Calculated properties

Calculations on GeCl4/Mo(110), clean surface (coverage 0.89 per nm², reacted: split into Ge (on Mo) and 4 × Cl (on Mo), 4 Ge-Cl bonds opened) with vdW-DF2 yield a d_min(Ge_ads-Mo_surf) of 2.58 Å.